Calculated properties

With r2SCAN+rVV10, we obtain for Ti_Al at the CSL interface between Al3Sc(111) and bilayer graphene (ground-state site, one solute per 0.87 nm², 3:16 surface-cell ratio, relative rotation 30°, graphene under 1.8% and 1.8% strain) (remark: an idealized interface, with no sites tried inside the graphene) a distance from the Ti solute to the nearest Al atom of 2.85 angstrom, a distance from the Ti solute to the nearest Sc atom of 2.88 angstrom, a Bader charge on the Ti solute atom of 0.68 e, a local magnetic moment of the Ti solute from Hirshfeld analysis of 1.22 μ_B and a Voronoi volume of the Ti solute of 17.2 Å³.
Calculations on an O atom (bonded to 2 In and 1 Ga; 3.81 Å from the defect) at interstitial H (charge -1; as a hydroxyl; nearest metals Ga at 2.4 Å, Ga at 2.5 Å, In at 2.6 Å, In at 2.7 Å and Zn at 3.2 Å) in amorphous In-Ga-Zn oxide (In:Ga:Zn = 3:1:2) with LAK on r2SCAN geometries (remark: such values missed their lab check; a learned potential made the glass; it may ionize in a larger cell; metals trap two of the electrons, and in HSE06 such forms are almost never as stable as charge +1) yield an electric quadrupole coupling constant C_Q of the O-17 nucleus of 3.71 MHz.